compound, symmetry, theory, calculated band-gap energy [eV]
Cd3GeBr8, R-3m, r²SCAN+rVV10, 2.61